Calculated properties

When Ba2BrF3 in P-3m1 is calculated with r2SCAN+rVV10, the net spin moment is 0.00 μB per atom.
We ran DFT-r2SCAN on NaBi$_{2}$VO$_{6}$ in P2$_{1}$, monoclinic and found that its net spin moment is 0.00 μB per atom.
We ran DFT-r2SCAN on Rb$_{2}$Mn$_{2}$Co$_{2}$H$_{13}$ in Imm2, orthorhombic and found that its net spin moment is 0.47 μB per atom.
When PbLaSbO$_{6}$ in P6$_{3}$22, hexagonal is calculated with DFT-r2SCAN, the net spin moment is 0.00 μB per atom.
We ran DFT-r2SCAN on sodium lutetium antimonide (Na3LuSb2) in P-3m1 and found that its net spin moment is 0.00 μB per atom.
When Sr$_{2}$HfZrO$_{6}$ in Fm$\bar{3}$m, cubic is calculated with DFT-HSE06, the net spin moment is 0.00 μB per atom.
We ran DFT-PBEsol on CsNa$_{2}$Pb$_{2}$Cl$_{7}$ in I4/mmm, tetragonal and found that its net spin moment is 0.00 μB per atom.
When SrAu$_{2}$Al$_{2}$ in P4/nmm, tetragonal is calculated with DFT-PBE, the net spin moment is 0.00 μB per atom.